H transfer to the surface, SiH₂OC(CH₃)(CHC(CH₃)(O))* → SiHOC(CH₃)(CHC(CH₃)(O))* + H*, on Si-terminated CoSi₂(111)
functional: rev-vdW-DF2
remark: this method missed its lab check; no saddle, as the path falls straight to the products
energy of the highest point on the proposed path relative to the adsorbed reactant: 0.06 eV

c-indium(III) oxide, vacancy on the O sublattice neighboring a N dopant on an O site, charge +1, C1 symmetry
functional: HSE06 at r2SCAN's lattice
interatomic distance d_N–In from the defect N, averaged over 3 adjacent In atoms: 2.125 angstrom

gas-phase reaction SiF3(NMe2) → SiHF3 + MeN=CH2
functional: ωB97M-V//PBE0-D3(BJ)
remark: not checked against measurements
single-step enthalpy barrier at 298 K: 326.1 kJ/mol
single-step Gibbs free energy barrier at 298 K and 1 bar: 326 kJ/mol
single-step Gibbs free energy barrier at 500 K and 1 bar: 327 kJ/mol
single-step Gibbs free energy barrier at 700 K and 1 bar: 328 kJ/mol

Si(100)-(2×1), with one H on each dimer atom, etch step F2(g) → F (on a further Si and a further Si) + F (on the site's own Si), with the surface's Si-Si parted (the first reaction of F2 near the Si-Si back bond of (*Si)2SiF2; once the site has reacted with 1 HF), 1.18 nm² cell
functional: r2SCAN+rVV10
remark: not checked against measurements
energy of reaction, separated reactants to product: -5.90 eV

ordered Ga₀.₁₂₅Al₀.₈₇₅N [Cm, No. 8], Co at an interstitial site, an ordered alloy
functional: r2SCAN
nearest-neighbor Co-N distance (charge state +3): 2.01 angstrom
nearest-neighbor Co-N distance (charge state +1): 2.07 angstrom
nearest-neighbor Co-N distance (charge state 0): 1.86 angstrom
nearest-neighbor Co-N distance (charge state -1): 1.91 angstrom

gas-phase reaction Ge(OEt)2 → GeH(OEt) + MeCHO
functional: ωB97M-V
remark: not checked against measurements; the saddle lies below the separated products
single-step enthalpy barrier at 298 K: 145.6 kJ/mol
single-step Gibbs free energy barrier at 298 K and 1 bar: 147 kJ/mol
single-step Gibbs free energy barrier at 500 K and 1 bar: 147 kJ/mol
single-step Gibbs free energy barrier at 700 K and 1 bar: 147 kJ/mol
one-step activation entropy at 298 K and 1 bar: -4 J/(mol K)

free-standing HfO₂ slab (parent phase: polar orthorhombic Pca21, orientation: (001), cation layers: 6), polar axis c, with 1 × (F⁻ added on the positive face and H⁺ added on the negative face) per 26 Å² cell
functional: r2SCAN+rVV10
remark: not checked against measurements
polar displacement at the film center normalized to the bulk value (along the bulk polar direction): 110 %
abs. IP polar displacement, cations vs. anions, film center: 0.008 angstrom
relative cation–anion displacement at the centre of the film (positive for cations shifted towards the positive surface): 0.316 angstrom

gaseous TaFCl2, name: dichlorofluorotantalum
functional: ωB97M-V//ωB97X-D3(BJ)
remark: a ground state's spin is unsure; spin-contaminated
ground-state 2S + 1 value: 1

gallium(III) arsenide, Ni at an interstitial site, neutral
functional: PBEsol (partly with r2SCAN force constants) + T-matrix and Boltzmann transport
remark: the same calculation in r2SCAN missed its lab check; rough, as an atom is too loosely held to be harmonic
κL at room temperature with 1 × 10¹⁷ defects/cm³: 35.9 W/mK
κ_lat(300 K) at a defect concentration of 1×10¹⁸ cm⁻³: 35.5 W/mK
κ_lat(300 K) at a defect concentration of 1×10¹⁹ cm⁻³: 32.4 W/mK
lattice heat conductivity for 1 × 10²⁰ defects per cubic centimetre at room temperature: 22.1 W/mK
lattice part of the thermal conductivity at room temperature with 1 × 10²¹ defects per cm³: 10.8 W/mK

TiO₂ in the rutile structure, (100) film strained 50% of the way to the lattice of SnO2, space group Pnn2
functional: DD-PBE0 on r2SCAN+rVV10 geometries
remark: not checked against measurements
calculated bandgap energy: 3.2 eV

α-quartz silicon dioxide, Cu at an interstitial site, charge +2, spin 1/2, about C1 symmetry, nucleus: O with 2 Si at 1.65 to 1.67 Å and 1 Cu at 2.26 Å, 2.26 Å from the atom with the most spin
functional: PBEsol on HSE06 geometries
remark: the sign means little, as η is near 1
oxygen-17 quadrupole coupling constant (QCC): -4.23 MHz

substitutional Al at the Ir site 3.5 Å below the Si-terminated IrSi(011) surface, axes b < a < c
functional: rev-vdW-DF2
remark: a whole plane shifted sideways, so it may depend on the slab's size
vertical offset of Al above the highest atoms of the clean substrate: -3.26 angstrom
distance of Al from the ideal lattice position: 0.26 angstrom
Al–Si NN distance: 2.51 angstrom
Al–Ir NN distance: 2.61 angstrom
q_Bader(Al): 1.95 e
maximum displacement of the host atoms: 0.40 angstrom

titanium disilicide [Fddd, No. 70], diffusion of interstitial Mo, axes a < b < c
functional: r2SCAN
μ(Mo) at the transition state: 0.0 Bohr magnetons
saddle-point relaxation volume: 24.0 Å^3
nearest molybdenum-silicon distance at the transition state: 2.35 angstrom
nearest molybdenum-titanium distance at the transition state: 2.41 angstrom

pair of neutral Sr and Zr atoms in vacuum, lowest electronic state found, spin-unrestricted
functional: scalar-relativistic r2SCAN
net number of unpaired electrons at 0.7 Å: 2
net number of unpaired electrons at 0.8 Å: 2
net number of unpaired electrons at 0.9 Å: 2
net number of unpaired electrons at 1 Å: 2
net number of unpaired electrons at 1.1 Å: 0.00
net number of unpaired electrons at 1.2 Å: 2

gas-phase reaction Zr(CH3)2Cp2 → Zr(CH3)Cp2 + CH3
functional: PBE0-D3(BJ)
remark: not checked against measurements
298 K enthalpy of reaction: 251.1 kJ/mol
ΔS_rxn (298 K, 1 bar): 173 J/(mol K)

CoCp(CO)2 adsorbed on bare RuAl(110), coverage 1.00 per nm², intact
functional: vdW-DF2
remark: the same calculation in r2SCAN+rVV10 missed its lab check
energy of adsorption, negative when adsorption is favorable: -1.65 eV